Task: estimate the ωB97X-D3(BJ) result for the gas-phase ligand-exchange TS for WO2Cl2 + SiH2Cl2 → WH(O)2Cl + SiHCl3 (singlet reaction channel).
Answer: imaginary-mode wavenumber (magnitude) 111 1/cm, bond length d_W–Si of the additional bond between the two reacting species 3.13 Å, MBO of the extra W–Si bond between the two reactants 0.15 and total Hirshfeld charge of the reactant 1 fragment -0.03 e

Task: estimate the ωB97X-D3(BJ) result for the transition state of the gas-phase protolysis Ti(CH3CH(CH3)O)4 + HCl → Ti(CH3CH(CH3)O)3Cl + CH3CH(CH3)OH (singlet path).
Answer: imaginary-mode wavenumber (magnitude) 165 1/cm and total Hirshfeld charge of the reactant 1 fragment 0.25 e

Q: What does ωB97X-D3(BJ) give for the transition state of the gas-phase ligand exchange HfH3F + SiH4 → HfH4 + SiH3F (singlet path)?
A: The imaginary-mode wavenumber (magnitude) is 141 1/cm, the bond length d_Hf–Si of the additional bond between the two reacting species is 3.09 Å, the MBO of the extra Hf–Si bond between the two reactants is 0.20 and the total Hirshfeld charge of the reactant 1 fragment is 0.01 e.

Task: estimate the ωB97X-D3(BJ) result for the transition state of the gas-phase protolysis Al(CH3CH(CH3)O)(CH3)2 + CH3CH2OH → Al(CH3CH2O)(CH3)2 + CH3CH(CH3)OH (singlet reaction channel).
Answer: imaginary-mode wavenumber (magnitude) 1023 1/cm and total Hirshfeld charge of the reactant 1 fragment -0.04 e

Task: estimate the ωB97X-D3(BJ) result for the transition state of the gas-phase silylation MoH2(EtCp)2 + SiH4 → MoH(EtCp)2(SiH3) + H2 (singlet path).
Answer: imaginary-mode wavenumber (magnitude) 1008 1/cm, bond length d_H–Si of the additional bond between the two reacting species 1.78 Å, MBO of the extra H–Si bond between the two reactants 0.25 and total Hirshfeld charge of the reactant 1 fragment 0.41 e

Task: estimate the ωB97X-D3(BJ) result for the gas-phase protonolysis TS for GeCl(OH)3 + H2O → Ge(OH)4 + HCl (singlet reaction channel).
Answer: imaginary-mode wavenumber (magnitude) 107 1/cm and total Hirshfeld charge of the reactant 1 fragment -0.22 e

Task: estimate the ωB97X-D3(BJ) result for the transition state of the gas-phase protolysis Pt(CH3)3Cp + HI → Pt(CH3)2CpI + CH4 (step 2 of 2 along the singlet reaction coordinate).
Answer: imaginary-mode wavenumber (magnitude) 64 1/cm, bond length d_Pt–H of the additional bond between the two reacting species 1.94 Å, MBO of the extra Pt–H bond between the two reactants 0.19 and total Hirshfeld charge of the reactant 1 fragment 0.64 e

Task: estimate the ωB97X-D3(BJ) result for the transition state of the gas-phase protolysis Rh(CH2CHCHCH2)Cp + HI → Rh(CH2CHCHCH2)I + CpH (singlet reaction channel).
Answer: imaginary-mode wavenumber (magnitude) 134 1/cm, bond length d_Rh–H of the additional bond between the two reacting species 2.02 Å, MBO of the extra Rh–H bond between the two reactants 0.14 and total Hirshfeld charge of the reactant 1 fragment 0.55 e

Task: estimate the ωB97X-D3(BJ) result for the transition state of the gas-phase ligand exchange SiH2I2 + Si(CH3)3(N(CH3)2) → SiHI2N(CH3)2 + SiH(CH3)3 (singlet reaction channel).
Answer: imaginary-mode wavenumber (magnitude) 170 1/cm, Si-Si bond length for the extra bond linking the two reactants 2.80 Å, Si-Si Mayer index, additional bond between the reaction partners 0.19 and total Hirshfeld charge of the reactant 1 fragment -0.16 e

Task: estimate the B3LYP-D4/C-PCM result for the TaO(OH)2-OTaO(OH)2 cluster model of Ta2O5 at the second transition state of tantalum–oxygen bond scission by H2PO4⁻ in aqueous medium (3 further explicit waters, etchant at 1 mol/L, a path on which the metal first binds the new group; at this point: H transfer).
Answer: abs(ν_imag) 949 1/cm

Q: What does ωB97X-D3(BJ) give for the gas-phase protonolysis TS for GeH(NH2)3 + NH3 → Ge(NH2)4 + H2 (singlet reaction channel)?
A: The imaginary-mode wavenumber (magnitude) is 1287 1/cm, the bond length d_Ge–H of the additional bond between the two reacting species is 2.07 Å, the MBO of the extra Ge–H bond between the two reactants is 0.13 and the total Hirshfeld charge of the reactant 1 fragment is -0.14 e.

Q: What does ωB97X-D3(BJ) give for the gas-phase ligand-exchange TS for SiHBr3 + SiH4 → SiH2Br2 + SiH3Br (singlet reaction channel)?
A: The imaginary-mode wavenumber (magnitude) is 254 1/cm, the Si-Si bond length for the extra bond linking the two reactants is 2.93 Å, the Si-Si Mayer index, additional bond between the reaction partners is 0.20 and the total Hirshfeld charge of the reactant 1 fragment is -0.11 e.

Q: What does ωB97X-D3(BJ) give for the gas-phase protonolysis TS for Al(C2H5)2(OH) + H2O → Al(C2H5)(OH)2 + C2H6 (singlet reaction channel)?
A: The imaginary-mode wavenumber (magnitude) is 1220 1/cm, the bond length d_Al–H of the additional bond between the two reacting species is 1.79 Å, the MBO of the extra Al–H bond between the two reactants is 0.14 and the total Hirshfeld charge of the reactant 1 fragment is -0.04 e.

Q: What does ωB97X-D3(BJ) give for the transition state of the gas-phase protolysis MoO2F2 + HN(CH3)2 → MoO2(N(CH3)2)F + HF (singlet reaction channel)?
A: The imaginary-mode wavenumber (magnitude) is 177 1/cm and the total Hirshfeld charge of the reactant 1 fragment is -0.17 e.

Task: estimate the ωB97X-D3(BJ) result for the gas-phase ligand-exchange TS for RuCl4 + SiH(CH3)3 → RuHCl3 + SiCl(CH3)3 (singlet reaction channel).
Answer: imaginary-mode wavenumber (magnitude) 198 1/cm, bond length d_Ru–Si of the additional bond between the two reacting species 3.07 Å, MBO of the extra Ru–Si bond between the two reactants 0.15 and total Hirshfeld charge of the reactant 1 fragment -0.17 e

Q: What does ωB97X-D3(BJ) give for the gas-phase ligand-exchange TS for SiH2ClCH3 + AlH3 → SiH3Cl + AlH2(CH3) (singlet reaction channel)?
A: The imaginary-mode wavenumber (magnitude) is 176 1/cm, the bond length d_Si–Al of the additional bond between the two reacting species is 2.59 Å, the MBO of the extra Si–Al bond between the two reactants is 0.33 and the total Hirshfeld charge of the reactant 1 fragment is 0.00 e.

Q: What does ωB97X-D3(BJ) give for the gas-phase protonolysis TS for B(CH3)(OH)2 + H2O → B(OH)3 + CH4 (singlet reaction channel)?
A: The imaginary-mode wavenumber (magnitude) is 1424 1/cm, the bond length d_B–H of the additional bond between the two reacting species is 1.49 Å, the MBO of the extra B–H bond between the two reactants is 0.17 and the total Hirshfeld charge of the reactant 1 fragment is -0.08 e.

Task: estimate the ωB97X-D3(BJ) result for the gas-phase ligand-exchange TS for PtF6 + BCl3 → PtClF5 + BCl2F (reaction path with spin multiplicity 3, step 2 of 2).
Answer: imaginary-mode wavenumber (magnitude) 116 1/cm, total Hirshfeld charge of the reactant 1 fragment -0.17 e and total spin population on the atoms of the first reactant 1.06

Task: estimate the ωB97X-D3(BJ) result for the gas-phase ligand-exchange TS for ZrF4 + BCl3 → ZrClF3 + BCl2F (step 2 of 2 along the singlet reaction coordinate).
Answer: imaginary-mode wavenumber (magnitude) 77 1/cm and total Hirshfeld charge of the reactant 1 fragment 0.06 e

Task: estimate the ωB97X-D3(BJ) result for the transition state for the insertion reaction NbF5 + GeH2 → Nb(GeH2F)F4 in the gas phase (step 2 of 2 along the singlet reaction coordinate).
Answer: imaginary-mode wavenumber (magnitude) 72 1/cm and total Hirshfeld charge of the reactant 1 fragment -0.20 e

Task: estimate the ωB97X-D3(BJ) result for the gas-phase transition state for the protolysis RuOF4 + (CH3)2NNH2 → RuO(CH3N(CH3)NH)F3 + HF (singlet reaction channel).
Answer: imaginary-mode wavenumber (magnitude) 773 1/cm and total Hirshfeld charge of the reactant 1 fragment -0.37 e

Q: What does ωB97X-D3(BJ) give for the gas-phase protonolysis TS for RuF5 + CH3CH(CH3)OH → Ru(CH3CH(CH3)O)F4 + HF (quartet PES)?
A: The imaginary-mode wavenumber (magnitude) is 389 1/cm, the total Hirshfeld charge of the reactant 1 fragment is -0.11 e and the total spin population on the atoms of the first reactant is 2.85.

Q: What does ωB97X-D3(BJ) give for the gas-phase protonolysis TS for VCl4 + CH3OH → V(CH3O)Cl3 + HCl (doublet pathway)?
A: The imaginary-mode wavenumber (magnitude) is 912 1/cm, the total Hirshfeld charge of the reactant 1 fragment is -0.14 e and the total spin population on the atoms of the first reactant is 0.99.

Task: estimate the ωB97X-D3(BJ) result for the transition state of the gas-phase reaction CoCp2 + Si(OH)3(Si(OH)3) → Co(Si(OH)3)Cp + Si(OH)3(cyclo[CHCHCHCHCH]) (doublet path, step 2 of 2; second reactant: a molecular model of an oxygen vacancy, which is an Si-Si bond; surface modeled: silica) (remark: another of the model's groups binds in the highest saddle, which may lie too low).
Answer: imaginary-mode wavenumber (magnitude) 142 1/cm, bond length d_Co–Si of the additional bond between the two reacting species 2.71 Å, MBO of the extra Co–Si bond between the two reactants 0.22, total Hirshfeld charge of the reactant 1 fragment 0.11 e and total spin population on the atoms of the first reactant 1.08